DFT results

PBEsol predicts that B-Ta2O5 (space group C2/c) (+1% biaxial strain in the (100) plane) has a strain energy of 1.735 meV atom⁻¹ and a mean biaxial stress (tension positive) of 2.656 GPa.

PBEsol predicts that Nb3Al (space group P4/mmm) (remark: doubtful) has an avg. Fermi velocity v_F of 3.559 10⁵ m/s.

PBEsol predicts that ordered Sc0.6In0.2Al0.2N (space group R3m, rhombohedral) (-1.5% (10-10) biaxial strain) has a cell volume per atom of 10.7 Å³/atom.

BLYP predicts that triiron boride (space group I-42m, tetragonal) has a magnetic moment per atom of 1.30 μB/atom.

PBEsol gives FeCo4Ni8 (space group C2/m) a lowest ω_opt(Γ) (< 0 if imaginary) of 104.0 cm⁻¹.

r2SCAN gives ordered InAs0.2Sb0.8 (space group Cmmm, orthorhombic) a cell volume per atom of 28.0 Å³/atom.

PBEsol predicts that Ti3Ru2Tl3 (space group P-62m, hexagonal) has an E_form of -0.13 eV/atom.

MACE-MPA-0 (machine-learned potential) gives Ba5As3 (space group P6_3/mcm, hexagonal) (+1.5% (0001) biaxial strain) a cell volume per atom of 38.7 Å³/atom.

r2SCAN predicts that Co3Pt4Cu5 (space group P3m1, trigonal) has a cell volume per atom of 12.9 Å³/atom.

SOGGA predicts that C16H48Ge4Ga2P2 (space group P-1, triclinic) (remark: doubtful: it includes the strain energy of another functional's geometry) has an E_form of -0.15 eV/atom.

OFR2 gives rhombohedral LaGaO3 (space group R-3c) (+1.8% shear strain between [0001] and [1-100]) a strain energy of 1.242 meV atom⁻¹ and a τ_shear of 1.387 GPa.

vdW-DF2 gives Ag2VGaO4 (space group C2/m) (remark: doubtful: it includes the strain energy of another functional's geometry) an E_form of -1.54 eV/atom.